formula & symmetry & system & measured & functional & remark & result \\
\hline
InAlB$_{2}$As$_{4}$ & Pmm2 & - & - & PBEsol & doubtful: the gap is so narrow that the bands may be crossed or inverted & theoretical smallest direct gap 0.208 eV \\
ScSbSe$_{3}$ & P2$_{1}$/m & +2% [100] uniaxial strain & - & rVV10 & - & theoretical smallest direct gap 0.887 eV \\
SrCaCdTeO$_{6}$ & Cm & in the unit cell of SrCaMgTeO$_{6}$ & - & HSE06 & - & theoretical smallest direct gap 4.283 eV \\
LiYTe$_{2}$ & I4$_{1}$/amd & - & - & HSE06 & - & theoretical smallest direct gap 1.558 eV \\
YAgO$_{2}$ & P6$_{3}$/mmc & at 12 GPa & - & r2SCAN & - & theoretical smallest direct gap 3.473 eV \\
Sc$_{6}$AlN$_{7}$ & Immm & under biaxial strain of +1.6% in the (001) plane, other dimensions fixed & - & HSE06 & - & theoretical smallest direct gap 1.519 eV; mean in-plane stress, positive in tension 8.372 GPa \\
Na$_{3}$TeO$_{4}$Cl & P$\bar{4}$3m & - & - & DD-r2SCANH & - & theoretical smallest direct gap 6.684 eV \\
SnGeS$_{4}$ & I$\bar{4}$ & +3% biaxial strain parallel to (100) & - & r2SCAN & - & theoretical smallest direct gap 2.571 eV \\
CdHg$_{4}$Zn$_{3}$S$_{8}$ & P3m1 & - & - & HSE06 & - & theoretical smallest direct gap 1.083 eV \\
In$_{2}$Ga$_{3}$BP$_{6}$ & Pmm2 & - & - & PBEsol & - & theoretical smallest direct gap 0.284 eV \\
příbramite (CuSbSe2) & Pnma & - & - & AM05 & - & theoretical smallest direct gap 0.566 eV \\
La$_{2}$ZnNiO$_{6}$ & R$\bar{3}$ & - & - & evGW@r2SCAN & - & theoretical smallest direct gap 3.164 eV \\
MoSnO$_{4}$ & P2$_{1}$3 & +1.5% biaxial strain parallel to (001) & - & mTASK & - & theoretical smallest direct gap 3.766 eV \\
TaNbCo$_{2}$Si$_{2}$ & P$\bar{4}$m2 & - & - & DD-r2SCANH+SOC & doubtful: the step to a band edge, which was taken from another method's bands, may not hold here & theoretical smallest direct gap 1.779 eV \\
Ca$_{3}$Ga$_{2}$Sb$_{4}$ & C2/c & - & - & r2SCAN0 & doubtful & theoretical smallest direct gap 1.200 eV \\
Pb$_{3}$MgS$_{4}$ & Amm2 & - & - & GW (G0W0 from PBE) & - & theoretical smallest direct gap 1.425 eV \\
cubic NO2 & Im-3 & - & - & LDA & - & theoretical smallest direct gap 2.607 eV \\
GaNbO$_{4}$ & I$\bar{4}$ & - & - & HSE06 & - & theoretical smallest direct gap 6.570 eV \\
InAlPAs & Pmm2 & -2.4% biaxial strain in the (010) plane & - & PBEsol & - & theoretical smallest direct gap 0.950 eV \\
GeSi2 & I41/amd & at 1.5 GPa & - & HSE06 & - & theoretical smallest direct gap 1.060 eV \\
Sr$_{2}$Ta$_{2}$O$_{7}$ & Cmcm & at 20 GPa & Sr2Ta2O7 (Cmcm) at ambient pressure: band gap 4.5 eV & RS-DDH & - & theoretical smallest direct gap 4.682 eV \\
Be$_{3}$ZnO$_{4}$ & I$\bar{4}$2m & - & - & SOGGA & - & theoretical smallest direct gap 4.287 eV \\
Ag$_{2}$CdSiS$_{2}$Se$_{2}$ & Fmm2 & - & - & BEEF-vdW & - & theoretical smallest direct gap 0.677 eV \\
scheelite-type ZrGeO$_{4}$ & - & -0.75% biaxial strain parallel to (001) & - & DSH & - & theoretical smallest direct gap 7.348 eV \\